Computed values

Al2O3 (aluminium oxide), interstitial Ru (Ru_i) diffusion, corundum, doubly positive by HSE06 (remark: At the highest saddle the closed shell isn't the lowest electronic state; this method missed its lab check) → migration energy along the [0 0 1] direction 4.65 eV
SiC (carborundum), interstitial Ni (Ni_i) diffusion, 4H, net charge 0 by HSE06 (remark: this method missed its lab check) → energy barrier for diffusion within the (0 0 1) plane 1.76 eV
HfO2 (hafnium dioxide) (P21/c), interstitial Fe (Fe_i) diffusion, monoclinic, net charge 0, unpaired electrons: 2 by r2SCAN → migration energy barrier E_m parallel to the (1 0 0) plane 2.36 eV, migration barrier ΔE_m in all three dimensions (upper limit) 2.82 eV